Simulation summary

the reaction MoH2Cp2* → MoHCp2* + H* on Mo(321) precovered with 10.8 O per nm², 1.67 nm² cell / rev-vdW-DF2 (remark: this method missed its lab check on clean surfaces' barriers; an adsorbate's ring lies on the surface, and has nearly left its metal; an adsorbed state may be short-lived; it may split as it lands; no saddle, as the path falls straight to the products; the top lies below the separated reactants or products) / proposed-path barrier height above the adsorbed initial state: -0.01 eV
Pt(PF3)2* dissociation into Pt(PF3)* and PF3* on Pt(111) / r2SCAN+rVV10//rev-vdW-DF2 (remark: the same calculation in rev-vdW-DF2 missed its lab check; the barrier may be far too high, as the top wasn't joined to the reactant; no saddle, as the path falls straight to the products) / proposed-path barrier height above the adsorbed initial state: 0.24 eV
AlI3* → AlI2* + I* on Al/Rh-terminated RhAl(110) / r2SCAN+rVV10//rev-vdW-DF2 (remark: the same calculation in rev-vdW-DF2 missed its lab check; it probably has a faster way to split; no saddle, as the path falls straight to the products; the top lies below the separated reactants or products) / proposed-path barrier height above the adsorbed initial state: -0.06 eV
the reaction SiH3Cl* → SiH3* + Cl* on Ni-terminated δ-Ni2Si(100) (axes b < a < c) precovered with 5.7 CO per nm², 1.05 nm² cell / r2SCAN+rVV10//rev-vdW-DF2 (remark: the same calculation in rev-vdW-DF2 missed its lab check on clean surfaces' barriers; the layer rearranges into a higher form than its reference, and a lower one may exist; it may split as it lands; the barrier may be too high, as the path starts above the reactants' lowest state; no saddle was found on the path) / proposed-path barrier height above the adsorbed initial state: 0.93 eV